{"formula": "CdCl₂ (0001) [R-3m] on GaN (111)A [F-43m]", "xc": "r2SCAN+rVV10", "work of separation W_sep [J m⁻²]": 0.814, "shortest nearest-neighbour distance across the interface [angstrom]": 2.09, "interface dipole [eV]": -0.743}
{"formula": "BaF₂ (111) [Fm-3m] on La₂O₃ (0001) [P-3m1]", "xc": "r2SCAN+rVV10", "work of separation W_sep [J m⁻²]": 0.585, "shortest nearest-neighbour distance across the interface [angstrom]": 2.51, "interface dipole [eV]": -1.15}
{"formula": "Mg₂Si (111) [Fm-3m] on Li₂S (111) [Fm-3m]", "xc": "r2SCAN+rVV10", "work of separation W_sep [J m⁻²]": 0.463, "shortest nearest-neighbour distance across the interface [angstrom]": 2.72, "interface dipole [eV]": 1.16}
{"formula": "MgCl₂ (0001) [P-3m1] on Cs₂TeCl₆ (111) [Fm-3m]", "xc": "r2SCAN+rVV10", "work of separation W_sep [J m⁻²]": 0.202, "shortest nearest-neighbour distance across the interface [angstrom]": 3.75, "interface dipole [eV]": 0.0742}
{"formula": "Zr₅Te₄ (100) [I4/m] on ZnS (110) [F-43m]", "xc": "r2SCAN+rVV10", "remark": "this method failed a lab check: work of separation", "work of separation W_sep [J m⁻²]": 0.618}
{"formula": "LaScO₃ (100) [Pnma] on BaTiO₃ (010) [Amm2]", "xc": "r2SCAN+rVV10", "work of separation W_sep [J m⁻²]": 2.75, "shortest nearest-neighbour distance across the interface [angstrom]": 2.02, "interface dipole [eV]": -0.0412}
{"formula": "PdAs₂ (100) [Pa-3] on Cu (111) [Fm-3m], lattice match 3", "xc": "r2SCAN+rVV10", "work of separation W_sep [J m⁻²]": 2.27, "shortest nearest-neighbour distance across the interface [angstrom]": 2.25, "work function of PdAs₂ minus that of Cu [eV]": 0.145}
{"formula": "P63mc AlN(0001)B on 6H SiC(0001)A, fit 3", "xc": "r2SCAN+rVV10", "work of separation W_sep [J m⁻²]": 7.21, "shortest nearest-neighbour distance across the interface [angstrom]": 1.82, "interface dipole [eV]": -1.73}
{"formula": "V (100) [Im-3m] on NbN (100) [Fm-3m]", "xc": "r2SCAN+rVV10", "work of separation W_sep [J m⁻²]": 5.36, "shortest nearest-neighbour distance across the interface [angstrom]": 1.97, "work function of V minus that of NbN [eV]": 0.490}
{"formula": "ZnO (10-10) [P6₃mc] on CdP₂ (010) [Pna2₁], lattice match 4", "xc": "r2SCAN+rVV10", "work of separation W_sep [J m⁻²]": 0.847, "shortest nearest-neighbour distance across the interface [angstrom]": 2.25, "interface dipole [eV]": 0.0399}
{"formula": "P-3m1 MgBr2(0001) on R-3m Sb2Te2Se(0001)", "xc": "r2SCAN+rVV10", "work of separation W_sep [J m⁻²]": 0.194, "shortest nearest-neighbour distance across the interface [angstrom]": 3.74, "interface dipole [eV]": -0.0696}
{"formula": "MgI₂ (0001) [P-3m1] on Se (10-10) [P3₁21]", "xc": "r2SCAN+rVV10", "work of separation W_sep [J m⁻²]": 0.173, "shortest nearest-neighbour distance across the interface [angstrom]": 3.70, "interface dipole [eV]": -0.129}
{"formula": "Fm-3m RbI(100) on P63/mmc MoS2(0001)", "xc": "r2SCAN+rVV10", "work of separation W_sep [J m⁻²]": 0.234, "shortest nearest-neighbour distance across the interface [angstrom]": 3.57, "interface dipole [eV]": -0.167}
{"formula": "MgI₂ (01-11) [P-3m1] on CsPbBr₃ (010) [Pnma]", "xc": "r2SCAN+rVV10", "work of separation W_sep [J m⁻²]": 0.377, "shortest nearest-neighbour distance across the interface [angstrom]": 2.70, "interface dipole [eV]": 0.466}
{"formula": "ZnS (111)B [F-43m] on ThS₂ (001) [Pnma], lattice match 2", "xc": "r2SCAN+rVV10", "work of separation W_sep [J m⁻²]": 1.13, "shortest nearest-neighbour distance across the interface [angstrom]": 2.25, "interface dipole [eV]": 0.327}
{"formula": "Fm-3m Pt(111) on I4/mcm Ta5Ge3(101)", "xc": "r2SCAN+rVV10", "work of separation W_sep [J m⁻²]": 5.39, "shortest nearest-neighbour distance across the interface [angstrom]": 2.48, "work function of Pt minus that of Ta₅Ge₃ [eV]": 1.81}
{"formula": "Rh (001) on top of Ca-terminated CaZrO₃ (010)", "xc": "r2SCAN+rVV10", "remark": "this method failed a lab check: a work of adhesion's change between two substrates", "work of separation W_sep [J m⁻²]": 1.38, "work of adhesion (capped at twice the metal surface energy) [J m⁻²]": 1.38, "equilibrium contact angle [°]": 124}
{"formula": "Te₄O₉ (0001) [R-3] on WS₂ (0001) [P6₃/mmc]", "xc": "r2SCAN+rVV10", "work of separation W_sep [J m⁻²]": 0.290, "shortest nearest-neighbour distance across the interface [angstrom]": 3.26, "interface dipole [eV]": -0.0486}
{"formula": "Ta₂B (001) [I4/mcm] on Mo₂B (001) [I4/mcm]", "xc": "r2SCAN+rVV10", "work of separation W_sep [J m⁻²]": 7.40, "shortest nearest-neighbour distance across the interface [angstrom]": 1.99, "work function of Ta₂B minus that of Mo₂B [eV]": 0.574}
{"formula": "IrO₂ (110) [P4₂/mnm] on NdMg₂ (100) [Fd-3m]", "xc": "r2SCAN+rVV10", "work of separation W_sep [J m⁻²]": 4.46, "shortest nearest-neighbour distance across the interface [angstrom]": 1.95, "work function of IrO₂ minus that of NdMg₂ [eV]": 2.94}
{"formula": "Ni (001) on top of BeAl₂O₄ (100)", "xc": "r2SCAN+rVV10", "remark": "this method failed a lab check: a work of adhesion's change between two substrates", "work of separation W_sep [J m⁻²]": 1.95, "work of adhesion (capped at twice the metal surface energy) [J m⁻²]": 1.95, "equilibrium contact angle [°]": 109}
{"formula": "BP (110) [F-43m] on TmOI (001) [P4/nmm]", "xc": "r2SCAN+rVV10", "work of separation W_sep [J m⁻²]": 0.211, "shortest nearest-neighbour distance across the interface [angstrom]": 3.77, "interface dipole [eV]": 0.0993}
{"formula": "BaSnO₃ (110) [Pm-3m] on As₂Se₃ (010) [P2₁/c], lattice match 2", "xc": "r2SCAN+rVV10", "work of separation W_sep [J m⁻²]": 0.711, "shortest nearest-neighbour distance across the interface [angstrom]": 1.83, "interface dipole [eV]": -0.163}
{"formula": "P63/mmc Ti(10-10) on R-3m PdCoO2(01-12)", "xc": "r2SCAN+rVV10", "work of separation W_sep [J m⁻²]": 5.59, "shortest nearest-neighbour distance across the interface [angstrom]": 1.93, "work function of Ti minus that of PdCoO₂ [eV]": -1.06}